Simulation summary

Compound, Space group, System, Functional, Hole effective mass (harmonic mean over directions) [m_e]
BiSbS3, Cm, "sheet, 2 ML", LDA, 3.972